Simulation summary

Ti2Se [P4/nmm] | optB88-vdW | N(E) within ~0.2 eV of EF 1.032 states/eV per atom
Sr2HfSnO6 [C2/m, #12] | r2SCAN+D3(BJ)-ATM | low-frequency dielectric constant 20.9